Compound  Symmetry  Case  Functional  Calculated band gap [eV]
Rb2AgF5  P4/mmm  -  PBEsol+SOC  0.00
BaSb2Al2O7  R32  -  HSE06  4.44
NbWAu2  Pmmm  -  HSE06  0.00
NbGa3  I4/mmm  -0.8% uniaxial strain along [001]  r²SCAN  0.00
Sc3AlN4  R-3m  -  HSE06  1.26
CaCu4P2  R-3m  +1% biaxial strain in the (0001) plane  HISS  0.00
GaAl6N4As3  R3m  -  PBEsol  0.00
SnSi2  C2/m  on the lattice of GeSi2  HSE06  0.44